r2SCAN gives the (111) surface of Mn13Fe3 (space group Amm2) a γ_surf of 1.77 J m-2.

r2SCAN+rVV10 gives Zn2Ta2VO8 (space group C2/c) a maximum atomic magnetic moment μ_max of 2.09 Bohr magnetons, a magnetization of 0.00 T and an E(lowest non-FM order) − E(FM) of -58 meV per magnetic atom.

r2SCAN predicts that rock salt MgSe has a theoretical energy gap of 2.45 eV. Experiment gives MgSe (zinc blende, F-43m) a band gap of 4.05 eV (300 K).

PBEsol gives beta-CdP2 (space group P43212) a crystallographic density D_x of 4.23 g/cc and a formation energy with respect to competing phases of -39 meV atom⁻¹. When CdP2 (α, Pna21) is measured, the density is 4.19 g/cm³ (single crystal, directly measured density).

r2SCAN predicts that the (001) surface plane of orthorhombic Ru₅MnSc₆ (space group Immm) has a γ_surf of 1.89 J m-2.

r2SCAN predicts that TmNb2Fe9 (space group R-3m) has a shear modulus of 90 GPa and an elastic modulus of 226 GPa.

r2SCAN gives the (0001) surface plane of trigonal Ru₂CaO₆ (space group P3̄1m) a VBM depth below vacuum of 6.42 eV.

r2SCAN gives the (303̄1) surface plane of hexagonal MgY₃ (space group P6₃/mmc) a γ_surf of 0.97 J m-2.

r2SCAN predicts that orthorhombic Ag₄Ba₄Ge₂Te₉ (space group Pbam) (elements: metals) (remark: another defect is cheaper) has a minimum site-exchange energy of two unlike atoms of 1.89 eV.

r2SCAN predicts that tetragonal PbNbHf₂ (space group P4₂/mmc) has a crystallographic density D_x of 12.94 g/cc, a formation energy with respect to competing phases of 131 meV atom⁻¹, an atomization energy per atom of 5.48 eV atom⁻¹ and a total density of states (TDOS) at E_F of 1.22 per eV per atom.

r2SCAN gives orthorhombic Zn₂Cu₂Li (space group Cmcm) an E_f of -0.13 eV atom⁻¹.

r2SCAN predicts that orthorhombic IrLa₃O₇ (space group Cmcm) has a crystallographic density D_x of 7.50 g/cc, a formation energy with respect to competing phases of -3 meV atom⁻¹ and an atomization energy per atom of 6.39 eV atom⁻¹.

r2SCAN predicts that α-CoSO₄ has a maximum atomic magnetic moment μ_max of 2.56 Bohr magnetons, a magnetization of 0.00 T and an E(lowest non-FM order) − E(FM) of -12.3 meV per magnetic atom. As measured, CoSO4 (Cmcm) has an ordered moment of 3.3 μB (α, for Co, 4.2 K).

r2SCAN gives orthorhombic Sn₇TiO₁₆ (space group Immm) an atomic volume of 11.9 Å³ per atom.

HSE06 gives hexagonal RbCdNO₃Cl₂ (space group P6₃/mmc) a theoretical energy gap of 5.05 eV.

r2SCAN gives the (103) surface of CeGa2Al2 (space group I4/mmm) an electron work function of 3.96 eV.